{"compound": "Mo", "space_group": "Im-3m", "system": "B trapped at a vacancy, vacancies in equilibrium, under 1 bar each of B2H6 and H2, if no compound forms", "method": "r2SCAN+rVV10 on rescaled r2SCAN geometries", "remark": "not checked against measurements; beyond the dilute limit, so only a formal value", "base-10 logarithm of the solid solubility of boron at 800 °C in atoms per matrix atom": -1.9}
{"compound": "Si(nPr)(OMe)3 adsorbed on 4H-SiC(0001), with one OH on each top Si atom", "system": "intact molecule, surface coverage 0.56 nm^-2", "method": "ωB97M-V//r2SCAN+rVV10", "remark": "not checked against measurements; an idealized termination", "ΔE_ads (negative means binding) [eV]": -0.87}
{"compound": "splitting of surface-bound C2H2 into 2 surface-bound CH fragments on silicon-terminated NbSi2(10-12)", "method": "harmonic transition-state theory on RPBE//rev-vdW-DF2", "log10 of the forward rate coefficient in s⁻¹ at 200 °C": 4.0, "log10 of the forward rate coefficient in s⁻¹ at 300 °C": 5.6, "log10 of the forward rate coefficient in s⁻¹ at 400 °C": 6.8, "log10 k_b (s⁻¹ per site, unit coverages) at 300 °C": 3.3, "log10 of the reactive sticking probability at 300 °C": 0.0}
{"compound": "Al(CH3CH(CH2)CH3)(CH3CH(CH3)O) adsorbed on Al-terminated γ-TiAl(110)", "method": "optB88-vdW//rev-vdW-DF2", "remark": "the same calculation in rev-vdW-DF2 missed its lab check", "reaction energy to form it from solid aluminum and gaseous CH4, H2O and H2 [eV]": 1.62}
{"compound": "Li2RhIn", "space_group": "F-43m", "system": "r2SCAN structure", "method": "LAK + Boltzmann transport with a constant mean free path", "remark": "the same calculation in r2SCAN missed its lab check; the mean Hall coefficient's sign depends on the scattering that is assumed", "weak-field ordinary Hall coefficient at 295 K [×10⁻¹⁰ m³/C]": -0.333}
{"compound": "formation of the [Ru(OH)4(H2O)2]⁻ anion by H⁺ release from aqueous [Ru(OH)3(H2O)3]", "method": "PBE0-D3(BJ)/SMD//B3LYP-D4 with 12 explicit outer waters", "remark": "the same calculation in ωB97M-V/SMD missed its lab check; the method's mean absolute error on like measurements is 2.2 log units", "acidity constant pK_a at 25 °C": 7.1}
{"compound": "a-InGaZnO4 (cooling rate 3 K/ps)", "system": "Ga atom (bonded to 5 O; 3.76 Å from the defect) at an O vacancy holding two H (charge 0; as two H on metals; the missing O was bonded to 2 In and 1 Ga; nearest metals Ga at 1.9 Å, In at 2.0 Å, In at 2.5 Å, Zn at 3.1 Å and Ga at 3.4 Å)", "method": "LAK on r2SCAN geometries", "remark": "such values missed their lab check; a learned potential made the glass", "⁷¹Ga quadrupolar coupling constant C_Q [MHz]": 19.6}
{"compound": "α-PbO2-structured TiO2 with 1 La_Ti and 1 Ta_Ti substitutions in 16 formula units", "system": "most stable of the configurations tested, unstressed, P1 space group", "method": "r2SCAN+rVV10", "remark": "not checked against measurements; the α-PbO2-type cell is partly reconstructed; the α-PbO2-type cell's phonons weren't tested", "average bond length at the Ti sites [Å]": 1.940, "effective coordination number of Ti": 5.4, "average bond length at the Ta sites [Å]": 2.021, "effective coordination number of Ta": 6.1, "average bond length at the La sites [Å]": 2.350, "effective coordination number of La": 6.4}
{"compound": "gas-phase reaction ZrCl4 → ZrCl3 + Cl", "method": "a collision-limit estimate on ωB97M(2)//PBE0-D3(BJ)", "remark": "not checked against measurements", "log10 k_∞ (s⁻¹), upper bound, 200 °C": -34.9, "log10 k_∞ (s⁻¹), upper bound, 300 °C": -25.8, "log10 k_∞ (s⁻¹), upper bound, 400 °C": -19.4}
{"compound": "unsupported 6-cation-layer ZrO2 (100) slab cleaved from the antipolar Pbca phase", "system": "indices for (a, b, c) = (10.1, 5.3, 5.1) Å, 1 NH3(ads) per 27 Å² on each side", "method": "r2SCAN+rVV10", "remark": "not checked against measurements", "interlayer relaxation between cation layers 1 and 2 relative to the bulk (numbered from the surface, averaged over both faces) [%]": -1.8, "interlayer relaxation between cation layers 2 and 3 relative to the bulk (numbered from the surface, averaged over both faces) [%]": 0.2, "interlayer relaxation between cation layers 3 and 4 relative to the bulk (numbered from the surface, averaged over both faces) [%]": -0.2}
{"compound": "N-WF5* on amorphous Si3N4 (4.3 NH2 nm⁻², 4.3 NH nm⁻²) formed from WF6 and N-H* by HF elimination", "system": "reaction WF5* + H2 → WHF4* + HF, lateral cell area 1.16 nm², under 10 Pa of gas", "method": "transition-state theory on r2SCAN+rVV10", "remark": "not checked against measurements; its edge-sharing tetrahedra may be unusually reactive; one patch of a glass that a learned potential made; the adsorbed product is no minimum; the precursor's own reaction is doubtful; the products lie above the transition state; the slab has a lower form", "log10 of the site-normalised net rate (s⁻¹) at 150 °C, parallel reactions not considered": -14.2, "log10 of the site-normalised net rate (s⁻¹) at 250 °C, parallel reactions not considered": -10.4, "log10 of the site-normalised net rate (s⁻¹) at 350 °C, parallel reactions not considered": -7.9, "log10 of the site-normalised net rate (s⁻¹) at 450 °C, parallel reactions not considered": -6.1}
{"compound": "polar orthorhombic (Pca21) HfO2 with Si on 6.25% of the cation sites", "system": "(001) film, biaxial strain ε = -2%, one quasi-random cation arrangement in a Hf30Si2O64 cell", "method": "r²SCAN", "remark": "not checked against measurements", "orientationally averaged static dielectric constant, clamped cell": 22.8, "clamped out-of-plane dielectric constant of the film (static)": 26.6, "mean optical dielectric constant": 4.65, "static dielectric constant along the long a axis at fixed strain": 18.4, "constant-strain static dielectric constant, b-axis component": 23.5, "static dielectric constant along the polar c axis at fixed strain": 26.6}
{"compound": "bare (0001) face of ruthenium", "system": "reaction C6H13S* → C6H12 + SH* at a full inhibitor layer of hexanethiol (bound by HexSH → C6H13S* + ½ H2; 5.7 per nm²), 1.57 nm² of surface per supercell", "method": "RPBE//r2SCAN+rVV10", "remark": "r2SCAN+rVV10 missed its lab check on layers' densities and losses; a lower path may exist", "reaction barrier [eV]": 1.89}
{"compound": "F atom adsorbed on bare GaAs(110)", "system": "coverage of 0.74 nm⁻²", "method": "rev-vdW-DF2//r2SCAN+rVV10", "remark": "the same calculation in r2SCAN+rVV10 missed its lab check", "ΔE_ads (negative means binding) [eV]": -3.89, "energy of adsorption from half an isolated F2 molecule [eV]": -2.71}
{"compound": "bare (110) face of tungsten", "system": "reaction Ru(EtCp)2 → Ru(EtCp)* + EtCp* (Ru(EtCp)2 = bis(ethylcyclopentadienyl)ruthenium) at a full inhibitor layer of butanal (bound by butanal → C4H7O* + ½ H2; 4.0 per nm²), lateral cell area 1.48 nm², under 10 Pa of gas", "method": "transition-state theory on optB88-vdW//r2SCAN+rVV10", "remark": "not checked against measurements; from a constrained structure, not a true saddle; the final products' energy is unknown; the inhibitors move aside, over an unknown barrier; with estimated vibrations", "log10 of the site-normalised net rate (s⁻¹) at 150 °C, parallel reactions not considered": -57.8, "log10 of the site-normalised net rate (s⁻¹) at 250 °C, parallel reactions not considered": -47.1, "log10 of the site-normalised net rate (s⁻¹) at 350 °C, parallel reactions not considered": -39.8}
{"compound": "gaseous WF3(OH)", "system": "name: trifluoro(hydroxo)tungsten", "method": "r2SCAN-D4//ωB97X-D3(BJ)", "remark": "not checked against measurements", "VIE [eV]": 8.78, "adiabatic IP [eV]": 8.01, "VEA [eV]": 0.71, "AEA [eV]": 1.38, "vertical photodetachment energy of the anion [eV]": 1.79}
{"compound": "ethylenediamine-assisted hydrolysis of the Si–Si bond in the silicon cluster model Si(SiH3)(OH)2-SiH3 in aqueous solution", "system": "extra explicit waters: 3, etchant: 1 M, mechanism: associative", "method": "LC-ωPBE-D3(BJ)/SMD//B3LYP-D4", "remark": "this method missed its lab check", "largest free energy barrier at 25 °C measured from the reactants or any preceding minimum [kJ/mol]": 57.5, "base-10 logarithm of the per-bond Eyring rate in s⁻¹ at 25 °C and an etchant concentration of 1 mol L⁻¹": 2.7}
{"compound": "GaN:Zn (P6_3mc, N_Zn = 9.2×10²⁰ cm⁻³, substitutional on 2.08% of the Ga sublattice)", "system": "neutral dopants in a periodic supercell, undoped r2SCAN lattice parameters, without SOC", "method": "TASK on r2SCAN geometries", "remark": "not checked against measurements", "E_V(doped) − E_V(undoped) with the host cores aligned [eV]": 0.118, "VBM spectral weight [%]": 87, "Zn character of the VBM [%]": 4.6, "conduction-band shift ΔE_c relative to the undoped crystal, aligned at the host cores [eV]": 0.057, "unfolded weight at the conduction band edge E_c [%]": 100, "Zn character at the bottom of the conduction band [%]": 0.5}
{"compound": "gas-phase dissociative ionization e⁻ + AlBr3(thf) → AlBr2(thf) + Br⁺ + 2 e⁻", "system": "thf: tetrahydrofuran", "method": "B2GP-PLYP-D3(BJ)//ωB97X-D3(BJ)", "remark": "not checked against measurements", "0 K thermochemical limit for the reaction [eV]": 16.26}
{"compound": "reaction Rh(acac)3(g) + 24 N2O(g) → Rh(s) + 15 CO2(g) + 21/2 H2(g) + 24 N2(g)", "system": "acac: acetylacetonate", "method": "RPBE//rev-vdW-DF2", "remark": "this method missed its lab check, putting depositions too far uphill", "electronic reaction energy ΔE_r [eV]": -55.50, "Gibbs reaction energy at 200 °C, all gases at 1 bar each [eV]": -74.82, "Gibbs reaction energy at 300 °C, all gases at 1 bar each [eV]": -78.18, "Gibbs reaction energy at 400 °C, all gases at 1 bar each [eV]": -81.61}
{"compound": "a Ga vacancy near the interface of Al2O3 on GaN(0001)", "system": "3.4 Å into the GaN from interface 1, the Ga face, (0001), of GaN against Al2O3, at a site bonded to 4 N", "method": "HSE", "remark": "one site in one model; this method missed its lab check", "Fermi-contact term A_iso for N-14, atom of highest spin density, q = -1 [MHz]": 19.1}
{"compound": "layer of NH adsorbed on the silicon-terminated (021) face of ZrSi2 (indexed with c < a < b)", "system": "slab area 0.92 × 10⁻¹⁴ cm² per cell", "method": "r2SCAN+rVV10//rev-vdW-DF2", "remark": "not checked against measurements; the surface itself rearranges; at best metastable in rev-vdW-DF2", "E_form per adsorbate (mean, 18.6 nm⁻², reference states NH3(g), H2(g)) [eV]": -0.16}
{"compound": "Si(100)-(2×1), with one H on each dimer atom", "system": "acetylacetone (enol) adsorbed, 1.18 nm² cell", "method": "ωB97M-V//r2SCAN+rVV10", "remark": "not checked against measurements", "molecular ΔE_ads (negative for binding) [eV]": -0.54}
{"compound": "a-HfO2 (6.7 OH/nm²)", "system": "reaction O-[C3H9Si]* + Hf(NMe2)4 → O-Hf(NMe2)3* + [C3H9Si]NMe2 (Hf(NMe2)4 = tetrakis(dimethylamido)hafnium) at a full inhibitor layer of (dimethylamino)trimethylsilane (bound by SiMe3(NMe2) + H* → SiC3H9* + C2H7N; 2.5 per nm²), lateral cell area 1.19 nm², under 10 Pa of gas", "method": "transition-state theory on HSE06-D3(BJ)//r2SCAN+rVV10", "remark": "not checked against measurements; an unconfirmed saddle; one patch of a glass that a learned potential made; other bonds change too; with estimated vibrations", "log10 of the site-normalised net rate (s⁻¹) at 150 °C, parallel reactions not considered": -17.5, "log10 of the site-normalised net rate (s⁻¹) at 250 °C, parallel reactions not considered": -15.2, "log10 of the site-normalised net rate (s⁻¹) at 350 °C, parallel reactions not considered": -13.6}